Q: What does DFT-LDA give for a nanosheet of monoclinic PtSSe (P2_1/m) (N = 2 layers)?
A: The electron affinity (EA) is 4.88 eV.

Q: What does PBE+D3(BJ) give for a nanosheet of rhombohedral ordered AlSe0.5S0.5 (R3m) (1 monolayer)?
A: The electron affinity (EA) is 3.94 eV.

Task: estimate the GGA-PBEsol result for the (110) surface of half-Heusler YAuSn (4.7 Å thick film).
Answer: electron affinity (EA) 3.53 eV

Q: What does r2SCAN+D3(BJ) give for the (001) surface of anhydrite (anhydrous calcium sulfate) (10.5 Å thick film)?
A: The electron affinity (EA) is 1.12 eV.

Task: estimate the DFT-LDA result for the (10-10) surface of MgS (P63mc) (10.3 Å film).
Answer: electron affinity (EA) 3.84 eV

Task: estimate the GGA-PBEsol result for the (11-20) surface of rhombohedral GaAlNAs (R3m) (7.0 Å thick film).
Answer: electron affinity (EA) 4.07 eV

Q: What does r2SCAN+rVV10 give for the (001) surface of altaite (lead monotelluride) (16.4 Å thick film)?
A: The electron affinity (EA) is 3.68 eV.
Experiment gives PbTe (cubic, Fm-3m) an electron affinity of 4.6 eV (298 K).

Task: estimate the GGA-PBEsol result for the (11-20) surface of rhombohedral ordered AlP0.5Sb0.5 (R3m) (8.2 Å thick film).
Answer: electron affinity (EA) 4.33 eV

Q: What does GGA-PBE give for the (001) surface of monoclinic aluminium orthophosphate (AlPO4) (P2_1) (9.0 Å thick film)?
A: The electron affinity (EA) is 3.99 eV.

Task: estimate the GGA-PBE result for the (11-20) surface of rhombohedral Ga2NAs (R3m) (5.4 Å thick film).
Answer: electron affinity (EA) 4.46 eV

Task: estimate the HSE06@PBE result for the (110) surface of B2 muriate of potash (Pm-3m) (10.9 Å thick film).
Answer: electron affinity (EA) 1.14 eV
Experiment gives KCl (Fm-3m) an electron affinity of 0.38 eV (single crystal, additively coloured crystal with K colloids, 300-450 C, assuming metal work function 2.2 eV, electronic conductivity temperature dependence).

Q: What does GGA-PBEsol give for the (100) surface of orthorhombic ordered In0.5Ga0.5P (Pmn2_1) (6.0 Å thick film)?
A: The electron affinity (EA) is 4.76 eV.

Task: estimate the HSE06@PBE result for a (11-20) surface slab of ordered Mg0.5Zn0.5Se (thickness ≈ 10 Å).
Answer: electron affinity (EA) 3.34 eV

Task: estimate the GGA-PBE result for the (010) surface of β-disilver telluride (P2_1/c) (6.8 Å thick film).
Answer: electron affinity (EA) 4.03 eV

Q: What does HSE06@PBE give for a nanosheet of monoclinic Sn2Ge2S3Te (Pm) (N = 2 layers) (remark: doubtful)?
A: The electron affinity (EA) is 4.14 eV.

Q: What does r²SCAN give for the (010) surface of ScGa2Al3N6 (C2/m) (13.4 Å film)?
A: The electron affinity (EA) is 4.25 eV.

Task: estimate the GGA-PBE result for the (110) surface of orthorhombic tridymite (silicon(IV) oxide) (C222_1) (13.0 Å thick film).
Answer: electron affinity (EA) 4.72 eV
Experimentally, SiO2 (phase not stated) has an electron affinity of 0.9 eV.

Q: What does r²SCAN give for the (100) surface of monoclinic aluminum orthotantalate (AlTaO4) (C2/m) (17.4 Å thick film)?
A: The electron affinity (EA) is 3.63 eV.

Q: What does PBE+D3(BJ) give for a nanosheet of rhombohedral InGaSSe (R3m) (N = 2 layers) (remark: doubtful)?
A: The electron affinity (EA) is 4.04 eV.

Task: estimate the DFT-LDA result for the (110) surface of tetragonal YScInN3 (I4mm) (4.7 Å thick film).
Answer: electron affinity (EA) 3.36 eV

Q: What does r2SCAN+D3(BJ) give for the (110) surface of AlN (F-43m) (15.5 Å film)?
A: The electron affinity (EA) is 2.54 eV.
Experiment gives AlN (phase not stated) an electron affinity of 1.9 eV (clean surface, approximate).

Task: estimate the r²SCAN result for a nanosheet of lead monoselenide (PbSe).
Answer: electron affinity (EA) 2.93 eV

Task: estimate the GGA-PBE result for a (010) surface slab of zirconium(IV) oxide (ZrO2) (~8 Å thick, outermost Zr replaced by Ti).
Answer: electron affinity (EA) 2.75 eV

Task: estimate the GGA-PBEsol result for a nanosheet of ScSbSTe2 (remark: doubtful).
Answer: electron affinity (EA) 3.33 eV